[GAM] CsNaS (space group P4₂/mmc): E_form = -0.68 eV per atom
[PBEsol] K₂SnCl₂I₄ (space group C2/m): E_form = -1.19 eV per atom
[HSE06] Mg2HfPt3 (space group P4/mmm): E_form = -1.05 eV per atom
[r²SCAN+SOC] Pd2AgCu3 (space group P4/mmm): E_form = -0.07 eV per atom
[LDA] ZrPb2S3Se3 (space group P3m1) (remark: doubtful: it includes the strain energy of another functional's geometry): E_form = -0.55 eV per atom
[TM] Ti₃Ir₂CoAl₃ (space group P6̄2m): E_form = -0.73 eV per atom
[HSE06] FeNiZn₂ (space group P4/mmm): E_form = -0.12 eV per atom
[MS0] La₂AlGe (space group Amm2): E_form = -0.70 eV per atom
[PBEsol] MgHg3S2Te2 (space group Amm2): E_form = -0.37 eV per atom
[PBEsol] NbHfCN (space group R3m): E_form = -1.22 eV per atom
[r2SCAN] Pb₄SSe₃ (space group R3m): E_form = -0.49 eV per atom
[r2SCAN] AuCu₃O₂ (space group P2): E_form = -0.37 eV per atom
[r²SCAN+D3(BJ)+SOC] La₂Y₂GePTe₂ (space group P2/m): E_form = -1.66 eV per atom
[PBEsol] In2SeI4 (space group I4/mmm): E_form = -0.39 eV per atom
[r²SCAN+D3(BJ)] Nb₂CP₂ (space group C2/m): E_form = -0.59 eV per atom
[HSE06] Mg₅CdTe₆ (space group Pm): E_form = -0.97 eV per atom